[PBE0-D3(BJ)//ωB97X-D3(BJ)] gaseous MgClBr, name: bromochloromagnesium: VIE = 10.61 eV
[DFT (PBEsol)] non-polar orthorhombic (Pbcn) Hf0.5Zr0.5O2 with Ce on 6.25% of the cation sites, clamped to the polar phase's (001) plane at -1% biaxial strain, in its own lowest orientation, one quasi-random Hf15Zr15Ce2O64 cell (remark: not checked against measurements): relative energy (polar Pca2_1 film = 0) = 75.9 meV per formula unit
[transition-state theory on HSE06-D3(BJ)//r2SCAN+rVV10] amorphous Al₂O₃ surface with an OH density of 7.2 nm⁻², reaction APTES → C9H22NO3Si* + H* (by N-H scission; APTES = (3-aminopropyl)triethoxysilane), at a gas pressure of 10 Pa, in a 1.11 nm² simulation cell (remark: r2SCAN+rVV10 missed its lab check on sticking probabilities; crowded by its periodic images; one patch of a glass that a learned potential made; the product can fall back, so it assumes a further step that takes 1 s; the slab has a lower form; with estimated vibrations): log10 of the site-normalised net rate (s⁻¹) at 150 °C, parallel reactions not considered = -15.7, log10 of the site-normalised net rate (s⁻¹) at 250 °C, parallel reactions not considered = -12.9, log10 of the site-normalised net rate (s⁻¹) at 350 °C, parallel reactions not considered = -11.1, log10 of the site-normalised net rate (s⁻¹) at 450 °C, parallel reactions not considered = -11.4
[r2SCAN-D4/SMD//B3LYP-D4] wet-etch step in which HF and H₃O⁺ in water jointly break the Zr-O bond of the ZrO₂ cluster model Zr(OH)₃-OZr(OH)₃, 3 additional explicit water molecules, 1 M preassociated etchant, incoming ligand binds to the metal first (remark: this method missed its lab check; the change with temperature is unreliable; the metal has fewer neighbors than in many solids, so may react far more easily than its film; the metal may hold too few waters; ωB97M-V's barriers on metals are below measured ones; forms with a further bridge, which can be much lower, were left out): log₁₀(k_TST/s⁻¹) per bond (80 °C, [preassociated etchant] = 1 M) = 6.3
[HSE06-D3//r2SCAN+rVV10] benzene adsorbed on amorphous SiO2 with 4.1 Si-CH3 per nm², 0.69 intact molecules per nm² (remark: not checked against measurements; one small patch, and a learned potential made the glass): ΔE_ads (negative means binding) = -0.71 eV
[PBE0-D3(BJ)//ωB97X-D3(BJ)] gas-phase dissociative electron attachment e⁻ + ScCp2 → ScCp⁻ + Cp (remark: not checked against measurements): thermochemical threshold at 0 K = 3.87 eV
[r2SCAN meta-GGA] wurtzite BeO with Zn on 16.7% of the cation sites, stress-free, one quasi-random Be40Zn8O48 cell (remark: not checked against measurements): open-circuit longitudinal sound velocity along the c axis = 10.46 km/s
[r2SCAN+rVV10//rev-vdW-DF2] SiClN(CH₃)₂* → SiN(CH₃)₂* + Cl* step on ruthenium/silicon-terminated CsCl-type RuSi(110) (remark: the same calculation in rev-vdW-DF2 missed its lab check): intrinsic activation energy of the surface step, from the adsorbed reactant = 0.82 eV